Calculated properties

With r2SCAN+rVV10, we obtain for substitutional Sb on the Te site (SbTe) in HgK2Te2 [Ibam] (1 out of 12) (remark: doubtful: it includes the strain energy of another functional's geometry) a substitution energy of 1.66 eV.
Calculations on the (010) face of Ba2O6ReSr [C2/m] (8.9-Å-thick slab) with DFT (PBEsol) yield a specific surface energy of 0.90 J/m^2.
With GAM, we obtain for substitutional Ge on the Sb site (GeSb) in AgLaSb [P6_3/mmc] (1 out of 12) (remark: doubtful: it relaxed to a cell whose proportions differ from the given one's by over 8%) a substitution energy of 0.55 eV.
Calculations on LiFeO3 [Pnna] with hybrid DFT (HSE06) (remark: not the ground state) yield a total magnetic moment per atom of 0.60 Bohr magnetons per atom.
Calculations on Cd4SSe3TeZn [C2] with DFT (PBEsol) yield an effective mass of electrons of 0.06 m_e.
Calculations on Ag2CoCu3Ni6Sn4 [Cm] with hybrid DFT (HSE06) yield a calculated energy band gap of 0.00 eV.
With hybrid DFT (HSE06), we obtain for AlBCu2S4 [I-4] a calculated energy band gap of 3.02 eV.
Calculations on the (100) face of Cl4CsCu2Tl [I222] (7.4-Å-thick slab) with hybrid DFT (HSE06) yield a specific surface energy of 0.07 J/m^2.